[rev-vdW-DF2] dissociation of adsorbed RhCl3 into adsorbed RhCl2 and Cl on Al/Rh-terminated RhAl(110) at a preadsorbed Rh coverage of 15.8 nm⁻², 1.01 nm² cell (remark: the surface itself rearranges): rhodium-chlorine distance in the activated complex (bond being broken) = 3.26 Å, magnitude of the TS imaginary frequency with the slab atoms held fixed = 45 cm^-1, net Bader charge on the adsorbate in the activated complex = -0.81 e, ZPE(TS) − ZPE(reactant state) = -0.01 eV